| formula | case | method | remark | result |
|---|---|---|---|---|
| beta-Si3N4 | C on the N site (CN), charge +1, on the N site with 3 Si at 1.73 Å, atom: N with 1 C at 1.73 Å and 3 Si at 1.89 Å, 1.7 Å from the defect | PBEsol ΔSCF on r2SCAN geometries | such values missed their lab check | N 1s XPS chemical shift vs. the equivalent site in the defect-free crystal 2.54 eV; N 1s BE shift referenced to the mean over N sites in the pristine host 2.25 eV |
| amorphous SiO2 with 4.1 OH groups/nm² | N atom (in a molecule with no bond to the surface; bonded to 2 C and Hf; one of 3 alike) of intact adsorbed HfCp(NMe2)3, adsorbate coverage of 0.69 per nm² | PBEsol ΔSCF on r2SCAN+rVV10 geometries | not checked against measurements; one small patch, and a learned potential made the glass; the surface is metastable, as it has a lower form; at best metastable, as a reacted form is lower | N 1s BE shift with respect to N attached to 2 C and one Hf in the free CpHf(NMe2)3 molecule 0.41 eV |
| clean monoclinic HfO2(-111) surface | N atom (bonded to 2 C and Hf, and to Hf of the surface; N-C 1.46 to 1.48 Å, N-Hf 2.34 Å, N-surface Hf 2.38 Å) of intact adsorbed HfCp(NMe2)3, adsorbate coverage of 0.76 per nm² | PBEsol ΔSCF on r2SCAN+rVV10 geometries | not checked against measurements | N 1s BE shift with respect to N attached to 2 C and one Hf in the free CpHf(NMe2)3 molecule 0.50 eV |